Calculated properties

At the r2SCAN level, monoclinic scandium orthotantalate (ScTaO4) (space group #15) shows a mean Bader basin volume (Sc) of 8.4 Å³, a mean Bader basin volume (Ta) of 9.2 Å³ and a mean Bader basin volume (O) of 12.1 Å³.
According to r2SCAN+rVV10, tetragonal AuBa2Pt3Sb4 (space group #115) has an electrons per atom (filled shells, Ba 5p) of 6.0, a band centre from the Fermi level (filled shells, Ba 5p) of -13.47 eV, an electrons per atom (filled shells, Pt 5d) of 9.2, a band centre from the Fermi level (filled shells, Pt 5d) of -3.40 eV, an electrons per atom (filled shells, Au 5d) of 9.7 and a band centre from the Fermi level (filled shells, Au 5d) of -4.87 eV.